PBE+D3(BJ) run on TaMo3Se8 (P-6m2), +0.8% biaxial strain in the (0001) plane (remark: doubtful) finished: density of states within about 0.4 eV of the Fermi level = 0.197 states/eV per atom
GGA-PBEsol run on Hf3ZrN4 (C2/m), C2/m-ordered, unlike-pair fraction 46% finished: density of states within about 0.4 eV of the Fermi level = 0.286 states/eV per atom, energy relative to the C2/m order with 42% unlike pairs = 2.933 meV/atom
LDA (VWN) run on In3As2Sb (P2/m) finished: density of states within about 0.4 eV of the Fermi level = 0.526 states/eV per atom
GGA-PBE run on FeRuCo6Si8 (R3) (remark: doubtful) finished: density of states within about 0.4 eV of the Fermi level = 0.528 states/eV per atom, spin polarisation near the Fermi level = -25.00 %
GGA-PBE run on NiIn4 (Ccce), +1% (001) biaxial strain finished: density of states within about 0.4 eV of the Fermi level = 0.494 states/eV per atom
GGA-PBEsol run on ZrTaCu2 (P4mm), +3% biaxial strain in the (001) plane finished: density of states within about 0.4 eV of the Fermi level = 0.963 states/eV per atom, energy relative to the unstrained cell = 5.581 meV/atom, mean in-plane stress, positive in tension = 2.043 GPa
revPBE run on Li4NbAg3O8 (C2/m), keeping the Li4NbCu3O8 lattice (remark: doubtful) finished: density of states within about 0.4 eV of the Fermi level = 0.387 states/eV per atom
r2SCAN meta-GGA run on Ca3LaGe8 (P-4m2), +0.5% (100) biaxial strain finished: density of states within about 0.4 eV of the Fermi level = 0.291 states/eV per atom, energy relative to the unstrained cell = 0.099 meV/atom, mean in-plane stress, positive in tension = 0.235 GPa
PW91 run on HfSn3Se8 (Pm-3m), at 2 GPa finished: density of states within about 0.4 eV of the Fermi level = 0.715 states/eV per atom
rSCAN run on NbTiSi4 (C2/m), +0.75% biaxial strain in the (001) plane finished: density of states within about 0.4 eV of the Fermi level = 0.383 states/eV per atom
PW91 run on HfMo5CN5 (P3m1) finished: density of states within about 0.4 eV of the Fermi level = 0.418 states/eV per atom
WC run on TiVO4 (P-42_1m), uniaxial [001] strain of -2% finished: density of states within about 0.4 eV of the Fermi level = 0.377 states/eV per atom, spin polarisation near the Fermi level = 81.96 %, largest spin moment on one atom = 0.862 μB
r2SCAN meta-GGA run on NbO2 (C2/m) finished: density of states within about 0.4 eV of the Fermi level = 0.256 states/eV per atom
GGA-PBE run on LuCu6Al6 (Immm), +1.6% biaxial strain in the (001) plane finished: density of states within about 0.4 eV of the Fermi level = 0.280 states/eV per atom, energy relative to the unstrained cell = 5.115 meV/atom, mean in-plane stress, positive in tension = 3.593 GPa
RPBE run on Ni3S4 (Fd-3m), -2.4% biaxial strain in the (001) plane finished: density of states within about 0.4 eV of the Fermi level = 0.554 states/eV per atom
PBE+D3(BJ) run on W2MoVS8 (Pmm2), +1.5% biaxial strain in the (010) plane, other dimensions held finished: density of states within about 0.4 eV of the Fermi level = 0.234 states/eV per atom, energy relative to the unstrained cell = 6.340 meV/atom, mean in-plane stress, positive in tension = 3.993 GPa
DFT-LDA run on CuCo2O4 (Fd-3m), +1.6% biaxial strain in the (001) plane (remark: doubtful) finished: density of states within about 0.4 eV of the Fermi level = 0.637 states/eV per atom, spin polarisation near the Fermi level = -37.58 %
GGA-PBEsol run on cubic SrVO3 (Pm-3m), spins alternating (001) planes finished: density of states within about 0.4 eV of the Fermi level = 0.334 states/eV per atom, energy relative to the ferromagnetic start = -6.90 meV per V atom
BLYP run on RuIrO4 (P-42_1m), -3% (110) biaxial strain finished: density of states within about 0.4 eV of the Fermi level = 0.467 states/eV per atom
GGA-PBE run on Hg2Mn2N (Cmmm) finished: density of states within about 0.4 eV of the Fermi level = 0.625 states/eV per atom, largest spin moment on one atom = 4.027 μB
LAK run on MgCo6P4 (P-6m2), +2% uniaxial strain along [0001], other dimensions held finished: density of states within about 0.4 eV of the Fermi level = 0.579 states/eV per atom, energy relative to the unstrained cell = 4.076 meV/atom, uniaxial stress, positive in tension = 5.971 GPa
r2SCAN+rVV10 run on TaW2MoS8 (Pmm2), -3% strain along the [100] axis, no transverse cell relaxation finished: density of states within about 0.4 eV of the Fermi level = 0.254 states/eV per atom, energy relative to the unstrained cell = 13.43 meV/atom, uniaxial stress, positive in tension = -7.918 GPa
r2SCAN meta-GGA run on SnGeGaSb3Te8 (Pm) finished: density of states within about 0.4 eV of the Fermi level = 0.309 states/eV per atom
optB88-vdW run on Ta2MoC3 (C2/m), uniaxial [001] strain of +1.5% finished: density of states within about 0.4 eV of the Fermi level = 0.408 states/eV per atom